## KLaS2 (space group No. 166), gap: HSE06
the Bethe-Salpeter equation (on r2SCAN's bands, from HSE06's gap) results
optical gap (first bright exciton, based on the HSE06 fundamental gap): 3.24 eV

## ThOF2 (space group P21/m), gap: HSE06
the Bethe-Salpeter equation (on r2SCAN's bands, from HSE06's gap) results
optical gap (first bright exciton, based on the HSE06 fundamental gap): 5.51 eV

## ilmenite-type CdTiO3, gap: HSE06
the Bethe-Salpeter equation (on r2SCAN's bands, from HSE06's gap) results
optical gap (first bright exciton, based on the HSE06 fundamental gap): 4.18 eV

## Cs2PbF6 (space group No. 186), gap: HSE06
the Bethe-Salpeter equation (on r2SCAN's bands, from HSE06's gap) results
optical gap (first bright exciton, based on the HSE06 fundamental gap): 3.47 eV

## Sr2CoH5 (space group No. 129), gap: HSE06
the Bethe-Salpeter equation (on r2SCAN's bands, from HSE06's gap) results
optical gap (first bright exciton, based on the HSE06 fundamental gap): 1.09 eV

## Rb2SnO2F2 (space group No. 139), gap: HSE06
the Bethe-Salpeter equation (on r2SCAN's bands, from HSE06's gap) results
optical gap (first bright exciton, based on the HSE06 fundamental gap): 2.99 eV

## TlSrI3 (space group No. 62), gap: HSE06
the Bethe-Salpeter equation (on r2SCAN's bands, from HSE06's gap) results
optical gap (first bright exciton, based on the HSE06 fundamental gap): 3.79 eV

## Na2TaNbO6 (space group R3), gap: HSE06
the Bethe-Salpeter equation (on r2SCAN's bands, from HSE06's gap) results
optical gap (first bright exciton, based on the HSE06 fundamental gap): 4.40 eV

## K3SbS4 (space group I-43m), gap: HSE06
the Bethe-Salpeter equation (on r2SCAN's bands, from HSE06's gap) results
optical gap (first bright exciton, based on the HSE06 fundamental gap): 2.81 eV

## Cs2TiI6 (space group No. 225), gap: HSE06
the Bethe-Salpeter equation (on r2SCAN's bands, from HSE06's gap) results
optical gap (first bright exciton, based on the HSE06 fundamental gap): 1.45 eV

## Cs2AgCuO2 (space group No. 12), gap: HSE06
the Bethe-Salpeter equation (on r2SCAN's bands, from HSE06's gap) results
optical gap (first bright exciton, based on the HSE06 fundamental gap): 1.88 eV

## SrCa2MoO6 (space group No. 146), gap: HSE06
the Bethe-Salpeter equation (on r2SCAN's bands, from HSE06's gap) results
optical gap (first bright exciton, based on the HSE06 fundamental gap): 3.11 eV